Calculated properties

| Compound | Space group | System | measured | Method | Remark | Result |
|---|---|---|---|---|---|---|
| Ca-Pt-Sn compound Ca2Pt2Sn | #15 | (1 1 -3)-oriented surface | - | r2SCAN+rVV10 | - | surface energy γ 1.12 J/m^2 |
| YAP (YAlO3) | - | - | bulk modulus = 192 GPa | r2SCAN | - | incompressibility 210 GPa |
| barium bismuth sulfide (Ba8Bi5S) | #82 | - | - | r2SCAN+rVV10 | - | shear elastic modulus 14 GPa; Young's modulus 36 GPa |
| hcp Co | #194 | double counting: fixed, kelvin: 600 | - | r2SCAN+DMFT at 600 K with a fixed double counting | - | share of the density of states projected onto magnetic ions at the poorer gap edge in dynamical mean-field theory (0 if there is no gap or a wide band sets it) 0.00 % |
| orthorhombic CaSnO3 | - | - | - | the study of doping limits (r2SCAN, against HSE06's band edges) | - | p-type Fermi level limit above Ev 1.47 eV; n-type pinning energy below the CBM -0.32 eV |
| Heusler Pd2MnGe | #225 | - | saturation moment per atom = 0.8 μB (L21, spontaneous magnetisation at 4.2 or 5 K) | r2SCAN | - | site magnetic moment (max.) 4.11 μB; μ_0M_s 0.85 T; magnitude of the spin polarisation of the Fermi-level density of states 6 %; energy change from FM to the most stable non-FM ordering 32 meV per magnetic atom |
| RuB | P-6m2 | (11-20) surface | - | r2SCAN+rVV10 | - | surface energy γ 3.52 J/m^2 |
| lanthanum vanadium oxide (LaV3O9) | #11 | - | - | HSE06 | - | computed Eg (direct) 4.38 eV; density 4.16 g cm⁻³; energy relative to competing phases 20 meV atom⁻¹ |
| O6 Pb1 Sr2 Te1 | #12 | - | - | HSE06 | - | computed Eg (direct) 4.08 eV; computed electronic band gap Eg with SOC included 3.15 eV; density 6.60 g cm⁻³ |
| bismuth iridium selenide (BiIrSe) | #198 | - | - | DD-r2SCANH with spin-orbit coupling | - | DD-r²SCANH direct–fundamental gap difference Eg,dir − Eg 0.44 eV |
| RbBa2Ta3O10 | P4/mmm | - | - | G0W0@r2SCAN | - | computed Eg (G0W0) 3.93 eV |
| magnesium mercury cadmium selenide (MgHg2CdSe4) | #121 | copper interstitial (Cu(i)) | - | a hydrogen-like model (on r2SCAN+rVV10's band mass) | a hydrogen-like estimate | defect donor level below the conduction band edge 0.01 eV; deepest defect level measured from the nearest band edge 0.01 eV |